When LaGaTeO6 [No. 163] is calculated with r²SCAN, the net magnetization is 0.00 Bohr magnetons per atom.
We ran r²SCAN on NaSrCu [No. 164] and found that its net magnetization is 0.00 Bohr magnetons per atom.
When ScAlCO [R-3m] is calculated with PBE0, the net magnetization is 0.00 Bohr magnetons per atom.
We ran r2SCAN+rVV10 on Pb3GeTe4 [No. 123] and found that its net magnetization is 0.00 Bohr magnetons per atom.
When SrCa2Mg [No. 63] is calculated with r²SCAN, the net magnetization is 0.03 Bohr magnetons per atom.
When ZrIn [P4/mmm] is calculated with r2SCAN+rVV10, the net magnetization is 0.00 Bohr magnetons per atom.
When Sc2AlB2 [No. 187] is calculated with r²SCAN, the net magnetization is 0.00 Bohr magnetons per atom.
We ran r2SCAN+rVV10 on Ba3LaO4 [No. 166] and found that its net magnetization is 0.00 Bohr magnetons per atom.
We ran r2SCAN+U on NaTaO3 [C2/m] and found that its net magnetization is 0.00 Bohr magnetons per atom.
When ScHf3Co8 [No. 160] is calculated with r²SCAN, the net magnetization is 0.67 Bohr magnetons per atom.
We ran r2SCAN+rVV10 on Na3AlF6 [No. 14] and found that its net magnetization is 0.00 Bohr magnetons per atom.
We ran r²SCAN on Ti2In2N [P-3m1] and found that its net magnetization is 0.00 Bohr magnetons per atom.
We ran HSE on CuMg3O4 [No. 221] and found that its net magnetization is 0.00 Bohr magnetons per atom.
We ran r²SCAN on SrCa2P2 [No. 164] and found that its net magnetization is 0.00 Bohr magnetons per atom.
When La3AlO6 [Ia-3] is calculated with HSE, the net magnetization is 0.00 Bohr magnetons per atom.
We ran r²SCAN on LiSc4Ni3 [No. 139] and found that its net magnetization is 0.00 Bohr magnetons per atom.
When ScP5O14 [No. 62] is calculated with r²SCAN, the net magnetization is 0.00 Bohr magnetons per atom.
When Sc2Cu3Al5 [Cmc21] is calculated with r²SCAN, the net magnetization is 0.00 Bohr magnetons per atom.
We ran r²SCAN on Hf2VFeAl2 [Amm2] and found that its net magnetization is 0.27 Bohr magnetons per atom.
We ran r²SCAN on SmAuSn [P63mc] (remark: 4f moments left out) and found that its net magnetization is 0.00 Bohr magnetons per atom.
We ran r2SCAN+U on Rb2NiO2 [I4/mmm] and found that its net magnetization is 0.00 Bohr magnetons per atom.
We ran r²SCAN on Y5Ru2O12 [No. 12] and found that its net magnetization is 0.00 Bohr magnetons per atom.
When Sc6Sb5Te [No. 12] is calculated with r2SCAN+rVV10, the net magnetization is 0.00 Bohr magnetons per atom.
When Ga2GeTe [No. 122] is calculated with HSEsol, the net magnetization is 0.00 Bohr magnetons per atom.
We ran r2SCAN+U on Fe3CrV4O16 [C2] and found that its net magnetization is 0.00 Bohr magnetons per atom.
When O-phase Ti2NbAl is calculated with r²SCAN, the net magnetization is 0.00 Bohr magnetons per atom.
When Cd3BeSe4 [No. 121] is calculated with r²SCAN, the net magnetization is 0.00 Bohr magnetons per atom.
We ran r2SCAN+rVV10 on KHg2Cl5 [No. 11] and found that its net magnetization is 0.00 Bohr magnetons per atom.
When Cd2Mn3O8 [No. 12] is calculated with r²SCAN, the net magnetization is 0.00 Bohr magnetons per atom.
When Ca6VO8 [Fm-3m] is calculated with r2SCAN+U (remark: the magnetic order is undecided), the net magnetization is 0.07 Bohr magnetons per atom.
When Sr2P2S6 [P21/c] is calculated with r²SCAN, the net magnetization is 0.00 Bohr magnetons per atom.
When GeS [No. 36] is calculated with r2SCAN+rVV10, the net magnetization is 0.00 Bohr magnetons per atom.